When monoclinic GaK₃Se₃ in C2/m, No. 12 is calculated with r²SCAN+rVV10, the computed band gap Eg is 2.62 eV.

When orthorhombic MoBaO₃ in C222₁, No. 20 is calculated with HSE06, the computed band gap Eg is 1.30 eV.

When rhombohedral TlLiO in R3̄m, No. 166 is calculated with HSE06, the computed band gap Eg is 2.11 eV.

We ran HSE06 on orthorhombic Cd₃HgO₄ in Pmn2₁, No. 31 and found that its computed band gap Eg is 0.60 eV.